First-principles data

| Compound | Symmetry | Method | Result |
|---|---|---|---|
| ScGa2AlN4 | P3m1 | PET-OMat-S (machine-learned potential) | Hill-averaged shear modulus GH 74.47 GPa; VRH Young's modulus 193.1 GPa; C11 284.8 GPa; C12 104.4 GPa; C13 88.17 GPa; C33 293.9 GPa |
| K₂Li₂PtO₄ | C2/m, #12 | MACE-MPA-0 (machine-learned potential) | Hill-averaged shear modulus GH 31.38 GPa; VRH Young's modulus 81.00 GPa; Poisson's ratio (Hill) 0.291; polycrystalline longitudinal sound velocity 4.567 km/s; vt (polycrystal) 2.480 km/s; Debye temperature from elastic wave velocities 353.1 K |
| Ca₃S₂Se | Immm, #71 | PET-OMAD-S (machine-learned potential) | Hill-averaged shear modulus GH 37.63 GPa; VRH Young's modulus 92.21 GPa; Poisson's ratio (Hill) 0.225; polycrystalline longitudinal sound velocity 5.821 km/s; vt (polycrystal) 3.467 km/s; Debye temperature from elastic wave velocities 400.2 K |
| Zn₂ZrTiO₆ | R3, #146 | rigid-ion Morse (force field) | Hill-averaged shear modulus GH 99.18 GPa; VRH Young's modulus 254.7 GPa; C11 333.1 GPa; C12 123.2 GPa; C13 130.5 GPa; C33 332.7 GPa |
| ZrTaW8 | P-1 | PET-MAD-S 1.6 (machine-learned potential) | Hill-averaged shear modulus GH 102.0 GPa; VRH Young's modulus 263.2 GPa; Poisson's ratio (Hill) 0.290; polycrystalline longitudinal sound velocity 4.448 km/s; vt (polycrystal) 2.420 km/s; Debye temperature from elastic wave velocities 315.0 K |
| InBiSe₂ | R3m, #160 | DFT-PBEsol | Hill-averaged shear modulus GH 15.37 GPa; VRH Young's modulus 40.32 GPa; C11 55.11 GPa; C12 25.80 GPa; C13 25.20 GPa; C33 58.44 GPa |
| InAl₄NAs₄ | Imm2, #44 | MACE-MPA-0 (machine-learned potential) | Hill-averaged shear modulus GH 29.64 GPa; VRH Young's modulus 79.31 GPa; Poisson's ratio (Hill) 0.338; Vickers hardness predicted by an empirical model 4.476 GPa; polycrystalline longitudinal sound velocity 5.353 km/s; vt (polycrystal) 2.648 km/s |
| Sb3AsS2Se4 | Cm | rVV10 | Hill-averaged shear modulus GH 21.81 GPa; VRH Young's modulus 53.90 GPa; largest normal-mode wavenumber at the simulation cell's Brillouin-zone center 216.2 cm-1; Poisson's ratio (Hill) 0.236 |
| Ra₃BaO₄ | Cmmm, #65 | optPBE-vdW | Hill-averaged shear modulus GH 32.90 GPa; VRH Young's modulus 84.45 GPa; Poisson's ratio (Hill) 0.283; polycrystalline longitudinal sound velocity 3.735 km/s; vt (polycrystal) 2.053 km/s |
| TaNbVN₃ | Amm2, #38 | PET-OMAD-S (machine-learned potential) | Hill-averaged shear modulus GH 205.1 GPa; VRH Young's modulus 503.1 GPa; Poisson's ratio (Hill) 0.227; polycrystalline longitudinal sound velocity 7.541 km/s; vt (polycrystal) 4.483 km/s; Debye temperature from elastic wave velocities 687.1 K |
| CoPdNi₄ | Cmmm, #65 | EAM (force field) | Hill-averaged shear modulus GH 66.51 GPa; VRH Young's modulus 176.4 GPa; Poisson's ratio (Hill) 0.326; polycrystalline longitudinal sound velocity 5.214 km/s; vt (polycrystal) 2.648 km/s; Debye temperature from elastic wave velocities 389.5 K |
| WNi₂ | P6/mmm, #191 | EAM (force field) | Hill-averaged shear modulus GH 65.04 GPa; VRH Young's modulus 173.5 GPa; C11 269.8 GPa; C12 122.5 GPa; C13 103.8 GPa; C33 377.7 GPa |
| K2AuLiS2 | C2/m | SevenNet-l3i5 (machine-learned potential) | Hill-averaged shear modulus GH 5.12 GPa; VRH Young's modulus 13.68 GPa; Poisson's ratio (Hill) 0.334; polycrystalline longitudinal sound velocity 2.553 km/s; vt (polycrystal) 1.274 km/s; Debye temperature from elastic wave velocities 136.4 K |
| Sc₃AgAl₃Ge₂ | P6̄2m, #189 | PET-OMAD-S (machine-learned potential) | Hill-averaged shear modulus GH 42.87 GPa; VRH Young's modulus 111.3 GPa; C11 135.1 GPa; C12 71.41 GPa; C13 65.66 GPa; C33 154.4 GPa |
| Sr2AlVO6 | Fm-3m | DFT-PBEsol | Hill-averaged shear modulus GH 119.2 GPa; VRH Young's modulus 294.4 GPa; Poisson's ratio (Hill) 0.235; polycrystalline longitudinal sound velocity 8.020 km/s; vt (polycrystal) 4.720 km/s |
| V2PdAsS4 | P-3m1 | PET-MAD-S 1.6 (machine-learned potential) | Hill-averaged shear modulus GH 39.52 GPa; VRH Young's modulus 104.8 GPa; C11 164.7 GPa; C12 59.91 GPa; C13 36.24 GPa; C33 339.9 GPa |